Simulation summary

Within rev-vdW-DF2//r2SCAN+rVV10, an inhibitor layer of methanesulfonic acid (bound by MeSO3H → CH3SO3* + ½ H2) on TiN (100), bare (lateral cell area: 1.78 nm²) (remark: r2SCAN+rVV10 missed its lab check on layers' densities and losses) is found to have a saturation coverage θ_sat (filled until no sites remain or further molecules gain over 2.0 eV less than the first) of 5.6 molecules per nm².

Within ωB97M-V//ωB97X-D3(BJ), the gas-phase ion-pair formation e⁻ + HfFCl2 → HfFCl⁺ + Cl⁻ + e⁻ (remark: not checked against measurements) is found to have a 0 K thermochemical limit for the reaction of 9.16 eV.

the gas-phase reaction Y(MeCp)3 + HF → Y(MeCp)2F + MeCpH was studied in CCSD(T)//PBE0-D3(BJ) (remark: not checked against measurements), where its enthalpy of reaction at 298 K equals -39.4 kJ mol⁻¹.

Within CCSD(T)//ωB97X-D3(BJ), the gas-phase ion-pair formation e⁻ + Si(nPr)F2 → SiF2⁻ + nPr⁺ (rearranged) + e⁻ (remark: not checked against measurements) is found to have a 0 K thermochemical limit for the reaction of 8.64 eV.

An O atom (bonded to 2 Ga and 1 Zn; 2.74 Å from the defect) at an O vacancy (charge +2; the missing O was bonded to 1 In and 2 Ga; nearest metals Ga at 2.1 Å, In at 2.4 Å, Ga at 2.5 Å, Ga at 3.2 Å and Ga at 3.4 Å) in In-Ga-Zn oxide (amorphous, 1:2:1 metal atomic ratio) was studied in r²SCAN (remark: not checked against measurements; a learned potential made the glass; without the cell's charged background, about 0.2 eV higher per unit of positive charge; with the core hole its sign may differ), where its initial-state oxygen 1s core-electron binding energy minus its mean value in the film without defects equals 0.15 eV and its initial-state ΔBE(O 1s) vs. the same atom without the defect equals 0.32 eV.

Within PBEsol ΔSCF on r2SCAN+rVV10 geometries, a surface Ti atom (bonded to H and 8 Si, and to C and Pt of the adsorbate; level with the adsorbate-free surface's top heavy atom) beside reacted Pt(MeCp)Me3 (split into C3H9Pt (on Si and Ti) and C6H7 (on Ti)) on bare C54-TiSi2(001) (coverage 0.64 per nm²) (remark: its lab check passed, but had no case like this; the thin slab distorts; the surface is metastable, as it has a lower form; its calibration, in a metal, may not carry over; other products may be lower) is found to have a BE(Ti 2p3/2) relative to the Fermi edge with single-line experimental calibration of 453.92 eV.

Within r2SCAN+rVV10, the reaction H* + H* → H2(g) (recombinative desorption) with one atom from each of two neighbouring top atoms that aren't dimerised (SiH-H and SiH-H) on biaxially strained H-covered Si(001)-(2×1), ε = −1.5% (2.29 nm² slab cell) is found to have a transition-state interatomic distance of the H–H bond made in the reaction of 0.88 Å, a TS bond length of the shorter of the two Si–H bonds that are cleaved of 1.78 Å, a R(Si-H) in the transition-state geometry, longer of the two bonds broken of 2.22 Å and a νi(TS), lower bound of 1059 cm-1.

Within r2SCAN+rVV10//rev-vdW-DF2, dissociation of adsorbed SiBr2CH3 into SiBrCH3* and Br* on Si-terminated t-MoSi2(112) (tetragonal) (remark: the same calculation in rev-vdW-DF2 missed its lab check) is found to have an energy barrier for the surface reaction from the adsorbed initial state of 0.58 eV.

the Nb + Pt system (two neutral atoms in free space) (lowest state found, E(AB) − E(A) − E(B)) was studied in scalar-relativistic CCSD(T) (remark: not checked against measurements; lacks spin-orbit coupling, which matters here), where its two-body interaction energy at 1.8 Å separation equals -0.814 eV and its two-body interaction energy at 2 Å separation equals -4.024 eV.

Co solute at the (10-11)[1-210] symmetrical tilt grain boundary in hcp Ru (solute concentration at the boundary of 1 atom/0.66 nm²) was studied in r²SCAN (remark: only its sign was checked against measurements), where its Rice-Wang change in cleavage work per impurity atom (negative when embrittling), impurity at its minimum-energy site on either cleaved surface equals -0.15 eV and its Δ(2γ_int), solute at its most stable site on either fracture surface equals -0.04 J m-2.

Within B2GP-PLYP-D3(BJ)//ωB97X-D3(BJ), the gas-phase ion-pair formation e⁻ + HfCpH → HfH⁺ + Cp⁻ + e⁻ (remark: not checked against measurements; a ground state's spin is unsure; a structure keeps a stray imaginary mode) is found to have a 0 K thermochemical limit for the reaction of 9.61 eV.

gaseous Ir(O2CH)3 (name: tris(formato)iridium) was studied in ωB97M-V//ωB97X-D3(BJ), where its Ir 5d AO contribution to the ionized MO (vertical ionization) equals 80 %, its O 2p AO contribution to the ionized MO (vertical ionization) equals 15 % and its r_rms (ionized orbital, vertical ionization) equals 1.3 Å.

Within rev-vdW-DF2, AlH(CH3)2 adsorbed on Al/Ni-terminated NiAl(110) precovered with 7.5 Cl per nm² (0.94 nm² cell) (remark: this method missed its lab check on clean surfaces; the layer rearranges into a higher form than its reference, and a lower one may exist) is found to have an adsorption energy, with more negative values meaning stronger binding of -1.65 eV and a weakening of adsorption relative to the clean surface (positive if weaker) of 0.14 eV.

Within r2SCAN+rVV10, polar orthorhombic (Pca21) Hf0.5Zr0.5O2 with Gd on 6.25% of the cation sites and compensating vacancies on 1.56% of the O sites (on a (111) polar-phase template at 0% epitaxial strain, in its own energetically favored orientation, one Hf15Zr15Gd2O63 quasirandom configuration) (remark: not checked against measurements) is found to have an energy referenced to the polar Pca21 film of 0.0 meV per formula unit.

Within RPBE//rev-vdW-DF2, the loss of one H atom from adsorbed SiHF3 to the Si/Ti-terminated Ti5Si3(0001) surface, leaving SiF3* and H* (remark: not checked against measurements; the program warned about an electronic state; its magnetic state may differ from rev-vdW-DF2's) is found to have a reaction energy with each species adsorbed separately of -1.01 eV.

the transition state of the gas-phase reaction Si(CH3)3(N(CH3)2) + SiH(NH2)3 → SiH(CH3)3 + Si(NH2)3(N(CH3)2) (singlet path; second reactant: a molecular model of a hydride on nitride; surface modeled: silicon nitride) was studied in ωB97X-D3(BJ), where its breaking Si–N bond length equals 2.08 Å, its Mayer bond order of the scissile silicon–nitrogen bond equals 0.52, its breaking Si–H bond length equals 1.90 Å, its Mayer bond order of the scissile silicon–hydrogen bond equals 0.25, its forming Si–H bond length equals 1.60 Å and its Mayer bond order (MBO) of the Si–H bond being formed equals 0.66.

Within rev-vdW-DF2, a parallel bilayer of MgCl2 on H-MoTe2 in AbA CaB stacking (bottom-up stacking notation, uppercase anions, strained into a commensurate 1×1 cell) (remark: not checked against measurements) is found to have an electrostatic potential difference (vacuum above minus vacuum below) of 178.8 mV, a frequency of the shearing vibration between rigid layers of 13.8 cm-1 and an interlayer breathing frequency ωLB in the rigid-layer model of 33.0 cm-1.

Within ωB97M-V//ωB97X-D3(BJ), HfCl3(NC4H8)⁺ → Cl⁺ + HfCl2(NC4H8) in the gas phase (ligand: pyrrolidino) (remark: not checked against measurements) is found to have a dissociation energy (T = 0 K) of 10.09 eV.

gaseous InBr2 (name: indium dibromide) was studied in ωB97X-D3(BJ), where its harmonic vibrational frequency of mode 1 of 3 (ascending order) equals 60 cm-1, its harmonic vibrational frequency of mode 2 of 3 (ascending order) equals 231 cm-1 and its harmonic vibrational frequency of mode 3 of 3 (ascending order) equals 272 cm-1.

An O atom (bonded to 3 In and 1 Zn; 2.86 Å from the defect) at an O vacancy holding one H (charge -1; as H on metal; the missing O was bonded to 2 In and 2 Zn; nearest metals Zn at 1.8 Å, In at 2.1 Å, Zn at 2.1 Å, In at 2.4 Å and Ga at 3.3 Å) in amorphous InGaZnO4 (cooled at 270 K/ps) was studied in r²SCAN (remark: such values missed their lab check; a learned potential made the glass; it may ionize in a larger cell; metals trap two of the electrons, and in HSE06 such forms are almost never as stable as charge +1), where its C_Q (e²qQ/h) of ¹⁷O equals -1.43 MHz and its EFG asymmetry parameter η equals 0.42.

One He atom in vitreous Al2O3 (energetically preferred site in one glass model, centered 2.34 Å from the nearest atom of the unperturbed network, closest approach He–Al at 2.36 Å) was studied in PBE0-D3(BJ) on r2SCAN+rVV10 geometries (remark: not checked against measurements; a learned potential made the glass), where its energy of solution from the gas phase (negative if energetically favourable) equals 0.22 eV.

gaseous Ge(SiH3)4 (name: tetrakis(silyl)germane) was studied in ωB97M-V without VV10//ωB97X-D3(BJ) (remark: not checked against measurements), where its α_iso (static, electronic) equals 23.6 Å^3.

an isolated pair of neutral Mg and Ir atoms (lowest electronic state found, relative to the separate atoms) was studied in scalar-relativistic CCSD(T) (remark: not checked against measurements; lacks spin-orbit coupling, which matters here), where its two-body interaction energy at 0.9 Å separation equals 171.2 eV, its two-body interaction energy at 1 Å separation equals 108.1 eV, its two-body interaction energy at 1.1 Å separation equals 68.59 eV, its two-body interaction energy at 1.2 Å separation equals 43.97 eV, its two-body interaction energy at 1.3 Å separation equals 28.54 eV and its two-body interaction energy at 1.4 Å separation equals 18.47 eV.

Co adatom on a free-standing graphene sheet with a C monovacancy edged by 3 N dopants, one on each rim site (at its adsorption site) was studied in r2SCAN+rVV10, where its electrons lost by Co according to Bader charge analysis equals 0.88 e and its nearest-neighbour Co–N distance equals 1.83 Å.

Within transition-state theory on ωB97M-V//PBE0-D3(BJ), the gas-phase reaction Al(iPr)3 → AlH(iPr)2 + propene (remark: not checked against measurements) is found to have a decadic logarithm of k∞ in s⁻¹ at a temperature of 200 °C of -0.9, a decadic logarithm of k∞ in s⁻¹ at a temperature of 300 °C of 1.5 and a decadic logarithm of k∞ in s⁻¹ at a temperature of 400 °C of 3.2.

Within RPBE on rescaled r2SCAN geometries, a freestanding (100) thin film (t = 3.01 nm) of cubic wolfram (W) (Im-3m) (19-layer slab) (remark: this method missed its lab check on elements' work functions) is found to have a work function of 3.94 eV.

Co(CO)(NO)/CoSi2(110) with mixed Co/Si termination was studied in rev-vdW-DF2, where its smallest bond length between Co of the adsorbate and Si of the surface equals 2.30 Å, its shortest Co-Co bond length at the adsorbate/surface interface equals 2.68 Å, its smallest bond length between N of the adsorbate and Si of the surface equals 1.78 Å, its smallest bond length between O of the adsorbate and Si of the surface equals 1.70 Å, its d(Co–C) in the adsorbate equals 1.75 Å and its d(C–O) in the adsorbate equals 1.15 Å.

Within transition-state theory on rev-vdW-DF2//r2SCAN+rVV10, the reaction MoCl5 → MoCl4* + Cl* at a full inhibitor layer of ethanol (bound by EtOH → C2H5O* + ½ H2; 4.2 per nm²), less one molecule per cell, on clean Pt(111) (surface cell area 1.67 nm², p = 10 Pa) (remark: not checked against measurements; from a constrained structure, not a true saddle; the inhibitors move aside, over an unknown barrier; the product can fall back, so it assumes a further step that takes 1 s; with estimated vibrations) is found to have a common logarithm of the net per-site reaction rate in s⁻¹ at 250 °C, competition from other reactions ignored of -3.5, a common logarithm of the net per-site reaction rate in s⁻¹ at 400 °C, competition from other reactions ignored of -5.8 and a common logarithm of the net per-site reaction rate in s⁻¹ at 550 °C, competition from other reactions ignored of -7.2.

Within r2SCAN+rVV10, tetrakis(dimethylamido)hafnium adsorbed on a full inhibitor layer of butylamine (bound by BuNH2 → C4H11N*; 1.7 per nm²) on a-Si3N4 with 4.3 NH2/nm² and 4.3 NH/nm² (lateral cell area: 1.16 nm²) (remark: one patch of a glass that a learned potential made; the reference layer relaxed to a lower form; the slab has a lower form) is found to have a closest N···H contact, N of the molecule to H of the surface of 2.31 Å, a closest Hf···N contact, Hf of the molecule to N of the surface of 2.61 Å, an elevation of the precursor's Hf above the highest non-hydrogen atom of the undisturbed layer of -2.2 Å and a net QTAIM (Bader) charge of the adsorbed species of -0.06 e.

Within transition-state theory on rev-vdW-DF2//r2SCAN+rVV10, MoO2Cl2 adsorbed on a full inhibitor layer of butanal (bound by butanal + H* → C4H9O*; 3.0 per nm²) on hydroxylated monoclinic ZrO2(-111), with 4.5 bridging OH per nm² (1.33 nm² cell, gas at 10 Pa) (remark: not checked against measurements; it binds more strongly between the inhibitors; rates may be too high at low temperature; with estimated vibrations) is found to have a log10 of the equilibrium site occupancy (fraction of sites) by the intact molecule at 400 °C, neglecting reactions of -6.5.

Within r²SCAN, an additional zinc atom in the amorphous AlN matrix (defect charge 0, energetically preferred site of each cell, arithmetic mean over cells) (remark: not checked against measurements; a learned potential made the glass) is found to have a solution energy referenced to bulk Zn of 1.42 eV and an E_sol (ref. free Zn atom) of -0.05 eV.

Within LDA, the perovskite modification of SrTiO3 ((111) film clamped to the lattice of SrNbO3, space group Cc, pseudocubic axes a ≤ b ≤ c) (remark: not checked against measurements; the cell is polar, so this may be a frozen ferroelectric's response; omits the quantum motion that keeps real SrTiO3 non-polar) is found to have a formal-charge ionic polarization of 21.7 μC/cm².